DFT results

Within r²SCAN+rVV10, ThTe (Fm$\bar{3}$m) is found to have a density of 9.58 g/cm³, an energy above competing phases of 99 meV/atom, a cohesive energy of 5.61 eV/atom and a states at Fermi level of 0.79 per eV per atom. Experimentally, ThTe (CsCl type, Pm-3m) has a density of 10.61 g/cm³ (X-ray density).

NaLiZnBr$_{4}$ (Pc) was studied in DFT (r2SCAN), where its electronic permittivity by r2SCAN equals 2.77.